First-principles data

optB88-vdW//rev-vdW-DF2 gives MoHCp(CO)3 adsorbed on Mo(110) precovered with 11.4 O per nm² (surface cell area 1.75 nm²) (remark: the same calculation in rev-vdW-DF2 missed its lab check on clean surfaces; a bond is so stretched that an adsorbate may be little more than its pieces; it may split as it lands; the layer has a lower arrangement that the search missed) an adsorption energy, with more negative values meaning stronger binding of -2.78 eV.

r2SCAN+rVV10//rev-vdW-DF2 gives the reaction (CH3)3CNH2* → CH3C(CH2)(CH3)NH2* + H* on Rh(111) precovered with 1.3 hfac per nm² (1.57 nm² cell, hfac: hexafluoroacetylacetonate) (remark: the same calculation in rev-vdW-DF2 missed its lab check on clean surfaces' barriers; the slab's lower magnetic state isn't used; the clean surface's cell may differ in width) a coverage-induced shift of the transition-state energy from its clean-surface value, both relative to the gas phase of -0.41 eV.

r2SCAN on HSE06 geometries predicts that a S–vacancy defect pair (SO–VSi) in alpha-quartz silica (charge +1, spin 1/2, about C1 symmetry, nucleus: Si with 4 O at 1.59 to 1.66 Å, 2.91 Å from the atom with the most spin) (remark: this charge is never the stable one; the isotropic part lacks core polarization) has an isotropic part of the ²⁹Si hyperfine tensor of -8.34 MHz and an anisotropic ²⁹Si hyperfine constant b (A∥ = a + 2b) of -0.89 MHz.

r2SCAN+rVV10//rev-vdW-DF2 gives cyclo[CH₂CH₂CH₂CH₂CHCH]* + * → cyclo[CH₂CH₂CH₂CHCHCH]* + H* over Ir(100) (remark: not checked against measurements) a ΔE_rxn (species adsorbed separately) of -0.72 eV.